Simulation summary

[r²SCAN] Sc3TaPd12 (space group P4/mmm): nearest-neighbour Pd–Pd distance = 2.74 Å, first-neighbor distance r(Ta–Pd) = 2.74 Å, first-neighbor distance r(Sc–Pd) = 2.75 Å
[r2SCAN+rVV10] Na6SnCl8 (space group Fm-3m): first-neighbor distance r(Na–Cl) = 2.81 Å, first-neighbor distance r(Sn–Cl) = 2.82 Å
[r²SCAN] Sc3C2Sb (space group P63/mmc): first-neighbor distance r(Sc–C) = 2.22 Å, first-neighbor distance r(Sc–Sb) = 3.22 Å
[r2SCAN+rVV10] Cs3RbPu2Br9 (space group C2/m): first-neighbor distance r(Pu–Br) = 2.85 Å, first-neighbor distance r(Rb–Br) = 3.22 Å, first-neighbor distance r(Cs–Br) = 3.69 Å
[r²SCAN] SrCa2Ag2Al7 (space group R-3m): first-neighbor distance r(Ag–Al) = 2.72 Å, nearest-neighbour Al–Al distance = 2.78 Å, first-neighbor distance r(Ca–Al) = 3.27 Å, first-neighbor distance r(Sr–Ag) = 3.27 Å
[r²SCAN] Rb2Cu3PdF12 (space group R-3m): first-neighbor distance r(Cu–F) = 1.89 Å, first-neighbor distance r(Pd–F) = 1.93 Å, first-neighbor distance r(Rb–F) = 2.99 Å
[r²SCAN] W2O3(PO4)2 (space group Pnnm): first-neighbor distance r(P–O) = 1.50 Å, first-neighbor distance r(W–O) = 1.69 Å
[r²SCAN] WPt12Zn3 (space group P4/mmm): first-neighbor distance r(Pt–Zn) = 2.71 Å, nearest-neighbour Pt–Pt distance = 2.74 Å, first-neighbor distance r(W–Pt) = 2.74 Å
[r²SCAN] TiMnGe2 (space group Pbam): nearest-neighbour Ge–Ge distance = 2.42 Å, first-neighbor distance r(Mn–Ge) = 2.42 Å, first-neighbor distance r(Ti–Ge) = 2.64 Å
[r²SCAN] Y2Pt4AuGa3 (space group P-4m2): first-neighbor distance r(Pt–Ga) = 2.42 Å, first-neighbor distance r(Pt–Au) = 2.74 Å, first-neighbor distance r(Y–Pt) = 2.99 Å
[r²SCAN] La3Au4Zn2 (space group C2/m): first-neighbor distance r(Au–Zn) = 2.60 Å, first-neighbor distance r(La–Au) = 3.20 Å
[r²SCAN] Hf2RhGa3 (space group Cm): first-neighbor distance r(Rh–Ga) = 2.45 Å, nearest-neighbour Ga–Ga distance = 2.52 Å, first-neighbor distance r(Hf–Ga) = 2.87 Å, first-neighbor distance r(Hf–Rh) = 2.87 Å
[r²SCAN] FeGeOS (space group Pca21): first-neighbor distance r(Ge–O) = 1.89 Å, first-neighbor distance r(Fe–O) = 1.95 Å, first-neighbor distance r(Fe–S) = 2.36 Å
[r²SCAN] Ba12SrAu5 (space group Immm): nearest-neighbour Au–Au distance = 3.00 Å, first-neighbor distance r(Ba–Au) = 3.23 Å, first-neighbor distance r(Ba–Sr) = 4.26 Å
[r2SCAN+rVV10] C12H12Cl4N2O2U (space group P-1): first-neighbor distance r(N–H) = 1.02 Å, first-neighbor distance r(H–C) = 1.08 Å, nearest-neighbour C–C distance = 1.35 Å, first-neighbor distance r(U–O) = 1.78 Å, first-neighbor distance r(H–Cl) = 2.47 Å
[r²SCAN] Zr8Sb (space group I4/mmm): first-neighbor distance r(Zr–Sb) = 3.15 Å, nearest-neighbour Zr–Zr distance = 3.15 Å